Computed values

monoclinic ScHf$_{2}$As$_{3}$ (C2/m, #12)
functional: r2SCAN
DOS at the Fermi level: 0.33 per eV per atom

monoclinic Ca$_{3}$CuAu$_{3}$ (C2/m, #12)
functional: r2SCAN
DOS at the Fermi level: 0.48 per eV per atom

orthorhombic ScZnAl (Immm, #71)
functional: r2SCAN
DOS at the Fermi level: 0.57 per eV per atom

VRu2Zn (Fm-3m)
functional: r2SCAN
DOS at the Fermi level: 0.84 per eV per atom

orthorhombic NpFeC$_{2}$ (Amm2, #38)
functional: r2SCAN
DOS at the Fermi level: 0.61 per eV per atom

trigonal Nb$_{3}$Co$_{8}$Al (P3m1, #156)
functional: r2SCAN
DOS at the Fermi level: 1.09 per eV per atom

trigonal ordered W$_{0.5}$Mo$_{0.5}$Te$_{0.5}$SeS$_{0.5}$ (P3m1, #156)
functional: r2SCAN+rVV10
DOS at the Fermi level: 0.055 per eV per atom

tetragonal BaMnCuAs$_{2}$ (I$\bar{4}$m2, #119)
functional: r2SCAN
DOS at the Fermi level: 0.25 per eV per atom